Relaxed structures from a DFT study of interstitial O near the interface of amorphous ZrO2 on amorphous Al2O3

They can include metastable forms and reference structures, such as a clean host or a free molecule. Learned potentials proposed many of the starting structures, and made any amorphous part.

A periodic cell (Al52O159Zr40, charge +1, net moment 1 μB), relaxed in r2SCAN:
251
Lattice="11 0 0 0 11 0 0 0 23.5601" pbc="T T T"
O 0.721 4.503 0.113
Zr 0.023 6.528 0.193
Zr 1.133 9.463 0.297
Zr 4.623 2.238 0.438
O 2.327 0.137 0.497
O 9.607 3.081 0.517
O 3.865 5.348 0.485
O 6.946 7.155 0.544
Zr 8.106 1.785 0.797
O 9.854 8.139 1
Zr 7.908 8.851 1.007
Zr 4.411 9.993 1.031
O 1.359 7.635 1.45
O 4.307 7.726 1.437
O 8.504 10.903 1.383
O 0.846 1.916 1.623
O 7.444 4.918 1.587
O 6.216 9.765 1.77
Zr 5.396 5.737 1.916
O 4.302 1.022 1.996
O 4.993 3.626 2.049
O 10.186 5.732 2.09
Zr 10.981 3.767 2.162
O 0.569 9.951 2.24
O 6.928 1.605 2.571
Zr 2.009 0.584 2.745
O 3.171 9.803 2.657
Zr 10.615 8.18 2.916
O 1.648 4.299 2.999
O 8.454 8.952 3.084
Zr 2.945 7.856 3.236
Zr 8.332 5.324 3.372
O 3.931 6.083 3.381
O 6.67 6.668 3.371
Zr 7.402 10.762 3.374
Zr 5.166 2.32 3.613
O 9.515 3.569 3.629
O 1.167 7.058 3.934
O 3.255 1.579 4.103
O 6.965 3.935 4.234
O 8.992 0.695 4.272
O 9.406 6.968 4.322
O 0.946 0.733 4.469
O 6.069 9.602 4.464
Zr 2.693 4.862 4.569
O 4.421 3.836 4.758
O 10.94 9.05 4.816
Zr 7.462 7.938 4.873
Zr 8.32 2.507 5.073
O 3.418 8.355 5.126
O 6.438 1.497 5.197
Zr 10.373 10.82 5.541
O 1.7 3.346 5.592
O 8.532 9.528 5.734
O 7.513 6.006 5.754
Zr 0.073 7.138 5.752
Zr 2.331 1.401 5.967
Zr 5.844 4.735 6.019
O 1.653 5.848 6.079
Zr 4.767 9.44 6.128
O 4.169 0.414 6.279
O 10.042 1.997 6.313
O 10.172 5.401 6.447
O 4.181 5.894 6.473
O 6.429 8.291 6.63
O 7.701 3.514 6.748
O 1.333 10.837 6.778
O 4.863 3.234 7.235
Zr 0.661 4.108 7.179
O 0.989 8.049 7.338
Zr 5.766 1.377 7.442
O 7.793 0.766 7.63
Zr 8.428 5.334 7.616
Zr 2.848 6.893 7.61
O 9.963 10.434 7.595
Zr 7.845 9.523 7.654
O 1.592 2.351 7.9
O 8.888 7.522 7.919
O 3.678 8.757 7.933
O 6.366 5.309 8.046
O 5.827 10.313 7.956
Zr 9.528 1.588 8.27
O 9.966 3.744 8.441
Zr 0.784 9.837 8.41
O 1.519 5.432 8.474
O 3.963 0.967 8.87
Zr 5.04 4.189 9.055
O 6.146 2.41 9.28
O 3.986 6.144 9.436
O 0.032 0.746 9.518
Zr 4.326 10.014 9.514
O 8.499 9.515 9.645
O 8.559 5.581 9.663
Zr 2.242 1.77 9.762
O 3.159 3.693 9.797
O 2.19 10.418 9.86
O 1.951 7.544 9.99
Zr 9.388 7.489 9.951
O 5.897 8.491 10.129
O 0.069 8.687 10.058
O 8.941 2.162 10.16
Zr 2 5.363 10.435
O 0.782 3.711 10.62
Zr 9.588 4.057 10.636
O 5.761 10.94 10.776
O 5.549 4.091 11.126
O 10.666 6.07 11.076
Zr 4.715 7.174 11.066
Zr 5.651 1.894 11.177
Zr 7.311 9.707 11.249
O 3.675 8.92 11.313
O 3.716 1.66 11.433
Zr 10.198 0.899 11.469
O 8.452 7.896 11.649
Zr 1.555 9.037 11.552
O 1.299 1.463 11.742
O 8.204 0.423 12.001
O 3.071 6.231 12.002
O 8.248 4.423 12.225
O 6.265 6.505 12.245
O 10.204 2.779 12.312
O 10.962 10.146 12.283
Al 0.913 3.212 12.371
Al 6.529 4.747 12.384
Al 2.757 1.256 12.891
Al 10.774 6.305 12.852
O 6.492 2.176 13.025
O 1.032 7.585 13.011
O 0.845 4.886 13.135
Al 7.593 7.356 13.153
O 6.954 9.094 13.193
O 2.144 10.506 13.383
O 2.226 2.885 13.543
Al 8.165 1.376 13.585
O 9.131 6.324 13.701
Al 2.575 6.784 13.704
O 4.301 0.635 13.753
O 9.875 0.78 13.866
O 3.531 8.29 14.115
Al 0.351 10.697 14.07
O 6.632 4.626 14.162
Al 8.444 4.558 14.191
O 4.272 6.054 14.215
Al 5.673 1.444 14.429
Al 3.615 10.074 14.429
O 8.689 2.834 14.541
O 7.089 0.422 14.736
O 3.986 4.715 14.743
Al 1.736 4.172 14.819
O 6.78 7.322 14.914
Al 6.899 9.653 14.869
O 0.913 1.179 15.095
Al 10.316 2.158 15.107
Al 4.909 7.59 15.118
O 1.923 5.992 15.233
O 10.942 3.887 15.415
O 5.209 9.488 15.44
O 10.86 9.636 15.391
Al 5.519 4.296 15.457
O 5.351 2.542 15.765
O 8.274 9.147 15.846
O 8.481 5.205 15.98
O 3.187 10.883 15.967
Al 8.253 7.271 16.075
Al 2.218 1.364 16.244
O 2.412 3.19 16.195
O 10.031 7.069 16.374
O 9.73 1.23 16.515
Al 10.326 5.189 16.59
Al 9.361 10.418 16.553
O 4.332 7.17 16.73
Al 0.1 8.444 16.679
Al 2.34 6.267 16.982
O 5.91 4.831 17.106
Al 4.334 10.273 17.242
O 1.674 7.926 17.354
Al 5.606 2.25 17.54
Al 7.709 4.689 17.556
O 0.774 5.513 17.556
O 7.387 7.067 17.641
O 7.315 2.832 17.664
O 8.059 0.004 17.786
O 5.427 0.564 17.805
Al 8.626 1.666 17.782
O 10.383 9.675 17.816
Al 5.624 7.494 17.908
O 2.515 1.533 17.953
Al 2.54 3.379 17.98
O 9.608 4.378 18.103
O 3.214 5.137 18.092
O 5.497 9.199 18.114
O 2.952 10.065 18.405
O 4.423 3.095 18.619
Al 4.912 4.904 18.654
Al 6.758 10.316 18.762
Al 2.117 8.651 18.904
O 1.15 3.531 19.131
Al 0.162 5.049 19.221
O 7.648 5.127 19.303
O 5.315 6.531 19.314
O 9.24 2.031 19.367
Al 8.025 7.002 19.43
Al 10.672 10.352 19.431
Al 2.653 0.505 19.467
O 9.749 6.897 19.649
O 7.607 8.895 19.575
O 0.829 0.619 19.725
Al 8.82 3.818 19.792
O 0.685 8.984 19.881
O 1.107 6.223 20.236
O 3.048 7.899 20.169
O 6.691 0.403 20.279
Al 0.925 2.293 20.376
O 5.309 4.404 20.449
O 2.688 1.994 20.502
Al 3.925 3.196 20.618
Al 0.001 7.553 20.636
O 9.429 10.733 20.591
Al 8.263 1.235 20.7
O 10.252 4.24 20.745
O 3.725 10.64 20.757
O 7.794 2.984 20.998
Al 2.69 6.299 21.024
Al 5.786 6.061 21.104
O 7.27 7.029 21.125
Al 7.224 8.772 21.284
Al 3.963 8.896 21.345
Al 5.264 0.288 21.447
O 2.949 4.527 21.365
O 5.029 2.205 21.607
O 5.64 9.38 21.678
Al 6.361 3.435 21.815
O 4.39 6.928 21.88
O 0.403 2.391 22.091
O 0.093 8.073 22.343
Al 9.476 10.6 22.346
O 8.443 1.008 22.484
O 6.456 5.055 22.5
Al 10.332 3.848 22.551
O 8.319 9.283 22.576
O 2.028 6.394 22.753
O 9.395 5.495 22.94
O 3.149 8.878 23.031
Al 2.495 4.542 23.137
O 0.031 10.935 23.052
O 5.104 0.345 23.236
O 2.749 2.768 23.441
Al 1.26 1.524 23.454
O 6.556 2.715 23.497
Al 7.732 5.672 23.524
Al 3.543 7.073 23.502

A periodic cell (Al52O159Zr40), relaxed in r2SCAN:
251
Lattice="11 0 0 0 11 0 0 0 23.5601" pbc="T T T"
O 0.693 4.507 0.131
Al 3.276 7.131 0.061
Zr 0.014 6.555 0.156
Zr 4.609 2.268 0.418
Zr 1.1 9.459 0.372
O 9.596 3.101 0.512
O 3.717 5.404 0.532
O 2.301 0.146 0.571
O 7.071 7.224 0.56
Zr 8.112 1.8 0.812
Zr 4.464 9.983 1.019
O 10.086 8.28 1.055
Zr 8.031 8.899 1.056
O 1.658 7.543 1.259
O 4.367 7.773 1.392
O 8.575 10.937 1.426
O 7.442 4.952 1.604
O 0.833 1.926 1.661
O 6.295 9.802 1.745
Zr 5.349 5.791 1.864
O 4.328 1.085 1.989
O 5 3.676 1.984
Zr 10.991 3.793 2.15
O 10.215 5.851 2.115
O 0.778 9.78 2.396
O 6.953 1.626 2.58
O 3.347 9.874 2.705
Zr 2.081 0.589 2.763
O 1.615 4.298 3.05
Zr 10.652 8.019 3.06
O 8.485 8.929 3.117
Zr 2.96 7.925 3.215
O 3.925 6.147 3.347
Zr 8.283 5.317 3.411
O 6.631 6.666 3.389
Zr 7.394 10.782 3.401
Zr 5.166 2.398 3.58
O 9.488 3.565 3.573
O 1.267 7.003 3.881
O 3.285 1.606 4.115
O 6.943 3.899 4.223
O 9.032 0.664 4.266
O 9.396 6.939 4.396
O 0.974 0.722 4.471
O 6.083 9.58 4.476
O 4.389 3.951 4.644
Zr 2.622 5.022 4.585
Zr 7.46 7.935 4.876
Zr 8.36 2.475 5.035
O 10.956 8.932 4.958
O 6.459 1.44 5.133
O 3.426 8.374 5.13
Zr 10.425 10.784 5.549
O 1.803 3.411 5.634
O 7.534 5.957 5.702
O 8.556 9.521 5.717
Zr 5.81 4.773 5.939
Zr 2.33 1.413 5.971
Zr 10.857 7.133 6.096
Zr 4.757 9.428 6.136
O 1.562 5.927 6.175
O 4.132 0.393 6.268
O 10.066 1.965 6.294
O 10.163 5.142 6.293
O 4.13 5.898 6.462
O 7.72 3.423 6.72
O 6.479 8.284 6.657
O 1.303 10.853 6.788
O 4.841 3.234 7.093
Zr 0.722 4.115 7.208
Zr 5.77 1.404 7.345
O 1.074 8.088 7.47
O 7.801 0.776 7.566
Zr 8.473 5.213 7.562
Zr 7.805 9.664 7.59
O 9.938 10.454 7.615
Zr 2.85 6.901 7.691
O 9.385 7.259 7.693
O 1.596 2.332 7.906
O 6.407 5.291 7.936
O 5.819 10.357 7.899
O 3.741 8.748 7.963
Zr 9.536 1.609 8.25
O 9.999 3.731 8.46
Zr 0.761 9.867 8.473
O 1.514 5.45 8.557
O 3.988 1.01 8.88
Zr 5.04 4.202 8.923
O 6.177 2.402 9.104
O 4.076 6.057 9.407
O 0.03 0.771 9.52
O 8.398 9.239 9.489
Zr 4.331 10.054 9.521
O 8.56 5.556 9.616
Zr 2.26 1.771 9.777
O 3.195 3.651 9.788
O 2.208 10.431 9.839
Zr 9.487 7.424 9.926
O 8.902 2.161 10.137
O 5.795 8.481 10.141
O 0.062 8.724 10.076
O 2.3 7.418 10.291
Zr 2.111 5.338 10.502
O 0.796 3.721 10.649
Zr 9.587 4.03 10.637
O 5.899 10.956 10.619
O 5.683 4.054 10.871
Zr 5.655 1.892 11.015
O 10.66 6.065 11.105
Zr 4.479 7.277 11.063
Zr 7.304 9.59 11.195
O 3.745 1.619 11.441
Zr 10.238 0.825 11.46
O 3.709 9.133 11.452
O 8.47 7.828 11.618
Zr 1.598 8.963 11.588
O 1.323 1.45 11.766
O 8.335 0.226 11.935
Al 6.481 4.847 12.143
O 3.27 5.928 12.214
O 6.181 6.565 12.242
O 10.174 2.719 12.274
O 8.189 4.455 12.25
O 0.009 10.112 12.323
Al 0.888 3.173 12.373
O 6.584 1.924 12.806
Al 2.787 1.249 12.913
Al 10.805 6.302 12.878
O 1.168 7.47 13.025
Al 7.568 7.351 13.147
O 0.683 4.787 13.208
O 6.97 9.107 13.173
O 2.16 10.506 13.432
Al 8.168 1.276 13.504
O 2.233 2.918 13.551
O 5.677 4.09 13.552
O 9.152 6.319 13.708
O 4.299 0.681 13.81
Al 2.786 6.618 13.828
O 9.865 0.737 13.88
Al 8.52 4.539 14.14
O 3.588 8.228 14.147
Al 0.371 10.687 14.089
Al 5.686 1.593 14.345
O 6.717 4.715 14.448
Al 3.639 10.06 14.444
O 8.65 2.796 14.454
O 7.056 0.475 14.742
Al 1.516 4.114 14.838
O 4.346 5.914 14.756
Al 6.872 9.7 14.85
O 6.791 7.359 14.92
O 0.881 1.218 15.107
Al 10.235 2.119 15.106
O 1.924 5.857 15.247
Al 4.917 7.564 15.223
Al 5.206 4.541 15.401
O 10.848 9.645 15.41
O 10.812 3.851 15.478
O 5.209 9.513 15.475
O 5.213 2.709 15.682
O 8.245 9.192 15.845
O 8.446 5.22 15.991
O 3.145 10.869 15.967
Al 8.203 7.326 16.108
Al 2.224 1.377 16.225
O 2.409 3.24 16.169
O 9.974 7.093 16.415
O 9.662 1.236 16.527
Al 10.243 5.207 16.634
Al 9.319 10.439 16.568
Al 0.054 8.464 16.699
O 4.263 7.376 16.877
Al 2.286 6.272 16.992
O 5.793 4.881 17.106
Al 4.341 10.308 17.226
Al 5.519 2.346 17.437
O 1.615 7.925 17.352
Al 7.591 4.685 17.502
O 0.735 5.499 17.537
O 7.249 2.861 17.58
O 5.362 0.667 17.724
O 7.318 7.146 17.669
O 8.022 0.008 17.816
Al 8.534 1.682 17.772
O 10.341 9.7 17.827
O 2.498 1.57 17.935
Al 2.519 3.409 17.975
Al 5.575 7.601 18.017
O 9.596 4.388 18.136
O 3.185 5.176 18.093
O 5.489 9.306 18.215
O 2.934 10.086 18.388
O 4.389 3.152 18.64
Al 4.886 4.966 18.684
Al 6.786 10.325 18.846
Al 2.114 8.664 18.884
O 1.148 3.539 19.145
Al 0.142 5.039 19.213
O 7.593 5.135 19.248
Al 2.658 0.516 19.449
O 9.139 2.072 19.35
O 5.28 6.578 19.387
Al 10.668 10.38 19.429
Al 7.974 6.996 19.451
O 0.828 0.643 19.719
O 9.698 6.906 19.664
O 7.594 8.894 19.659
Al 8.792 3.861 19.779
O 0.671 9 19.859
O 1.098 6.25 20.158
O 3.036 7.922 20.16
O 6.676 0.44 20.305
Al 0.953 2.302 20.393
O 2.705 1.991 20.5
O 5.32 4.438 20.485
Al 3.938 3.205 20.593
Al 10.983 7.563 20.603
O 9.43 10.789 20.584
Al 8.242 1.286 20.725
O 10.236 4.26 20.745
O 3.727 10.637 20.751
Al 2.669 6.313 20.993
O 7.809 3.056 21.057
Al 5.699 6.099 21.195
O 7.235 6.995 21.172
O 2.944 4.529 21.333
Al 7.213 8.742 21.368
Al 3.938 8.885 21.38
Al 5.245 0.297 21.453
O 5.03 2.232 21.611
O 5.626 9.377 21.73
Al 6.348 3.478 21.846
O 4.295 6.959 21.944
O 0.397 2.401 22.097
O 0.039 8.074 22.31
Al 9.493 10.626 22.331
O 8.436 1.015 22.497
Al 10.31 3.855 22.545
O 6.361 5.087 22.61
O 1.921 6.352 22.646
O 8.364 9.292 22.595
O 9.383 5.507 22.946
O 3.075 8.929 23.032
Al 2.454 4.547 23.105
O 0.028 10.956 23.086
O 5.083 0.37 23.232
O 2.72 2.775 23.431
Al 1.237 1.526 23.486
O 6.561 2.715 23.502
Al 7.728 5.694 23.544

A periodic cell (Al52O159Zr40), relaxed in r2SCAN:
251
Lattice="11 0 0 0 11 0 0 0 23.5601" pbc="T T T"
O 0.694 4.507 0.131
Al 3.277 7.131 0.061
Zr 0.016 6.555 0.156
Zr 4.61 2.268 0.418
Zr 1.101 9.459 0.372
O 9.597 3.101 0.512
O 3.718 5.404 0.532
O 2.302 0.146 0.571
O 7.073 7.224 0.56
Zr 8.113 1.8 0.812
Zr 4.465 9.983 1.018
O 10.087 8.28 1.055
Zr 8.032 8.899 1.056
O 1.659 7.543 1.258
O 4.368 7.773 1.392
O 8.575 10.938 1.426
O 7.443 4.952 1.604
O 0.834 1.926 1.661
O 6.296 9.802 1.745
Zr 5.35 5.791 1.863
O 4.329 1.085 1.989
O 5.001 3.676 1.984
Zr 10.991 3.793 2.15
O 10.216 5.851 2.115
O 0.78 9.779 2.396
O 6.954 1.626 2.581
O 3.348 9.874 2.705
Zr 2.082 0.589 2.763
O 1.616 4.298 3.049
Zr 10.653 8.018 3.06
O 8.485 8.929 3.117
Zr 2.962 7.925 3.214
O 3.926 6.147 3.347
Zr 8.284 5.317 3.411
O 6.632 6.666 3.388
Zr 7.395 10.782 3.4
Zr 5.166 2.398 3.58
O 9.488 3.565 3.573
O 1.269 7.002 3.88
O 3.285 1.605 4.115
O 6.944 3.899 4.223
O 9.032 0.662 4.268
O 9.397 6.939 4.396
O 0.974 0.722 4.471
O 6.085 9.581 4.476
O 4.389 3.952 4.644
Zr 2.622 5.023 4.584
Zr 7.461 7.935 4.876
Zr 8.36 2.475 5.035
O 10.958 8.932 4.957
O 6.458 1.442 5.133
O 3.428 8.375 5.128
Zr 10.426 10.783 5.549
O 1.803 3.411 5.633
O 7.534 5.958 5.703
O 8.558 9.518 5.719
Zr 5.809 4.774 5.939
Zr 2.33 1.413 5.971
Zr 10.856 7.134 6.097
Zr 4.757 9.428 6.136
O 1.561 5.927 6.175
O 4.131 0.393 6.269
O 10.067 1.966 6.294
O 10.163 5.142 6.293
O 4.129 5.899 6.461
O 7.721 3.423 6.721
O 6.479 8.284 6.657
O 1.303 10.853 6.789
O 4.841 3.234 7.093
Zr 0.722 4.115 7.207
Zr 5.77 1.404 7.344
O 1.074 8.088 7.471
O 7.802 0.776 7.565
Zr 8.473 5.213 7.563
Zr 7.805 9.664 7.59
O 9.938 10.455 7.615
Zr 2.85 6.901 7.691
O 9.386 7.259 7.694
O 1.597 2.332 7.905
O 6.407 5.291 7.936
O 5.819 10.357 7.9
O 3.741 8.748 7.963
Zr 9.536 1.609 8.25
O 9.999 3.731 8.46
Zr 0.761 9.868 8.474
O 1.514 5.449 8.557
O 3.989 1.011 8.881
Zr 5.04 4.202 8.923
O 6.177 2.402 9.104
O 4.076 6.057 9.406
O 0.03 0.772 9.52
O 8.398 9.239 9.489
Zr 4.332 10.054 9.521
O 8.56 5.556 9.617
Zr 2.26 1.771 9.777
O 3.195 3.651 9.788
O 2.208 10.431 9.84
Zr 9.487 7.424 9.926
O 8.902 2.161 10.137
O 5.795 8.481 10.141
O 0.062 8.725 10.076
O 2.3 7.418 10.291
Zr 2.111 5.338 10.502
O 0.796 3.721 10.649
Zr 9.587 4.03 10.637
O 5.899 10.956 10.619
O 5.684 4.054 10.871
Zr 5.655 1.892 11.014
O 10.66 6.065 11.105
Zr 4.48 7.277 11.063
Zr 7.304 9.591 11.195
O 3.745 1.619 11.442
Zr 10.238 0.825 11.46
O 3.709 9.132 11.452
O 8.47 7.828 11.619
Zr 1.598 8.963 11.588
O 1.323 1.451 11.766
O 8.335 0.226 11.935
Al 6.481 4.847 12.143
O 3.27 5.928 12.214
O 6.181 6.565 12.242
O 10.174 2.719 12.274
O 8.189 4.455 12.251
O 0.009 10.112 12.323
Al 0.888 3.173 12.373
O 6.585 1.924 12.805
Al 2.787 1.249 12.913
Al 10.806 6.302 12.879
O 1.169 7.47 13.025
Al 7.568 7.351 13.147
O 0.682 4.787 13.208
O 6.969 9.107 13.174
O 2.161 10.506 13.433
Al 8.168 1.277 13.504
O 2.233 2.918 13.551
O 5.677 4.089 13.551
O 9.152 6.319 13.708
O 4.3 0.681 13.81
Al 2.786 6.618 13.828
O 9.865 0.737 13.88
Al 8.521 4.539 14.14
O 3.588 8.228 14.147
Al 0.371 10.687 14.089
Al 5.686 1.594 14.345
O 6.717 4.715 14.448
Al 3.639 10.06 14.444
O 8.65 2.796 14.454
O 7.056 0.476 14.742
Al 1.516 4.114 14.838
O 4.346 5.915 14.756
Al 6.873 9.701 14.85
O 6.791 7.358 14.92
O 0.881 1.218 15.107
Al 10.235 2.119 15.106
O 1.925 5.858 15.247
Al 4.917 7.564 15.223
Al 5.206 4.541 15.402
O 10.849 9.645 15.41
O 10.812 3.851 15.478
O 5.209 9.514 15.476
O 5.213 2.709 15.682
O 8.245 9.192 15.845
O 8.446 5.22 15.991
O 3.146 10.869 15.967
Al 8.203 7.327 16.108
Al 2.224 1.378 16.225
O 2.409 3.24 16.169
O 9.975 7.094 16.414
O 9.662 1.236 16.527
Al 10.243 5.207 16.634
Al 9.319 10.439 16.568
Al 0.054 8.464 16.699
O 4.264 7.377 16.877
Al 2.286 6.272 16.992
O 5.793 4.881 17.106
Al 4.342 10.308 17.226
Al 5.52 2.346 17.437
O 1.616 7.925 17.352
Al 7.591 4.686 17.502
O 0.736 5.499 17.537
O 7.25 2.861 17.58
O 5.363 0.667 17.724
O 7.319 7.146 17.669
O 8.023 0.008 17.816
Al 8.535 1.682 17.772
O 10.341 9.699 17.827
O 2.498 1.57 17.935
Al 2.519 3.409 17.975
Al 5.576 7.601 18.017
O 9.596 4.388 18.136
O 3.186 5.176 18.093
O 5.49 9.306 18.215
O 2.934 10.087 18.388
O 4.389 3.152 18.64
Al 4.887 4.966 18.684
Al 6.787 10.325 18.846
Al 2.115 8.664 18.884
O 1.148 3.539 19.145
Al 0.142 5.039 19.213
O 7.594 5.135 19.248
Al 2.659 0.516 19.449
O 9.14 2.072 19.35
O 5.28 6.578 19.387
Al 10.669 10.38 19.429
Al 7.975 6.997 19.451
O 0.829 0.643 19.719
O 9.699 6.906 19.663
O 7.594 8.895 19.659
Al 8.793 3.861 19.779
O 0.672 9 19.859
O 1.099 6.25 20.158
O 3.037 7.922 20.16
O 6.677 0.44 20.306
Al 0.953 2.302 20.393
O 2.706 1.991 20.5
O 5.321 4.438 20.485
Al 3.938 3.205 20.593
Al 10.984 7.563 20.603
O 9.431 10.789 20.584
Al 8.243 1.287 20.725
O 10.236 4.26 20.745
O 3.728 10.637 20.75
Al 2.67 6.313 20.993
O 7.81 3.056 21.057
Al 5.7 6.099 21.195
O 7.236 6.996 21.172
O 2.945 4.528 21.333
Al 7.214 8.742 21.368
Al 3.939 8.885 21.38
Al 5.246 0.297 21.453
O 5.031 2.232 21.61
O 5.627 9.378 21.731
Al 6.349 3.478 21.845
O 4.296 6.959 21.944
O 0.397 2.401 22.097
O 0.04 8.074 22.31
Al 9.494 10.626 22.331
O 8.437 1.016 22.497
Al 10.311 3.855 22.544
O 6.362 5.087 22.61
O 1.922 6.352 22.646
O 8.365 9.292 22.595
O 9.384 5.507 22.946
O 3.076 8.929 23.031
Al 2.455 4.547 23.105
O 0.029 10.956 23.086
O 5.084 0.37 23.232
O 2.721 2.775 23.431
Al 1.238 1.526 23.486
O 6.562 2.715 23.502
Al 7.729 5.694 23.543
